Computed values

At the DFT-PBEsol level, CuCr$_2$S$_4$ [P2/m] (remark: doubtful: differences from other cells or methods may come from unequal k-meshes, smearings or other settings) shows a spin polarization around the Fermi energy of 84.73 %.

At the PET-OMat-S (machine-learned potential) level, Mg$_2$Co$_2$Si$_3$ [C2/m] shows an E$_f$ of -0.37 eV atom⁻¹.

According to DFT (r2SCAN), Y8ON [C2] (+1.5% biaxial strain in the (010) plane) has a volume per atom of 29.9 Å^3/atom.

According to DFT (r2SCAN), Mo$_2$As$_2$P [Imm2] (ordered Imm2 structure with 10% unlike-atom pairs) has a computed band gap of 0.00 eV.